First-principles data

3C-SiC (F-43m), Ta on Si's site, charge +1 by DFT-HSE06 (remark: from a small supercell, whose images affect the defect strongly) -> direction-independent on-site spring constant k of tantalum 34.9 eV/Å²
La-doped wurtzite Al<sub>0.83</sub>Sc<sub>0.17</sub>N with La on 2.08% of cation sites, zero pressure, one Al<sub>39</sub>Sc<sub>8</sub>LaN<sub>48</sub> SQS by r²SCAN+rVV10 (remark: this method missed its lab check) -> optical dielectric constant normal to the c-axis 4.74, high-frequency dielectric constant parallel to the c axis 4.90
gaseous SnH2(NH2)2, name: diamidodihydridotin by binary-encounter-Bethe (BEB) theory on Hartree-Fock orbitals with an ωB97M-V threshold (remark: not checked against measurements) -> total electron-impact ionization cross section at the peak 9.68 Å², electron energy at the peak of the ionisation cross section 70 eV
CdCu<sub>2</sub>Ca<sub>5</sub> (I4/mcm, no. 140), r2SCAN-relaxed structure by DFT-r2SCAN -> average Fermi velocity 4.49 ×10⁵ m/s